Simulation summary

Task: estimate the PET-OMat-S (machine-learned potential) result for PdGaTe4 [P-1, no. 2].
Answer: mean atomic volume 26.3 Å³/atom

In experiments on Mg3La (Fm-3m), the formation enthalpy is -51.7 kJ/mol (DO3).
Task: estimate the DFT-PBEsol result for Mg3La [Fm-3m, no. 225].
Answer: formation enthalpy -0.13 eV atom⁻¹

Task: estimate the MACE-MPA-0 (machine-learned potential) result for Ti4Mo3Cu [Pmmm].
Answer: K0 133 GPa

Q: What does HSE12 give for CsHS [P21/m]?
A: The mean atomic volume is 31.7 Å³/atom.